Task: estimate the HSE06 result for C<sub>Si</sub>–N<sub>C</sub> in 4H-carborundum [P6<sub>3</sub>mc] (in its lowest form at each charge) (remark: not checked against measurements).
Answer: (0/1+) charge transition level above the VBM 1.75 eV, pressure coefficient of the (+1/0) transition level relative to the valence band maximum 7 meV/GPa and pressure coefficient of the depth of the (+1/0) charge transition level below the conduction band edge -5 meV/GPa